Simulation summary

Crystal; Space group; Functional; k²_max (thickness-shear mode) [%]; Highest transverse thin-film piezoelectric coefficient e31,f [C/m²]; Energy-harvesting figure of merit FOM_max [GPa]
Fe-langasite Sr3Fe3TaSi2O14; -; r²SCAN+U and HSE06; 5.2; 0.66; 3.9
Cd3Se2S; Cc; r²SCAN+rVV10 and r²SCAN; 3.4; 0.30; 1.0
LaY7O12; I212121; DFT-r2SCAN; 0.1; 0.07; 0
AlSiP; P3m1; DFT-r2SCAN; 0.0; 0.03; 0.01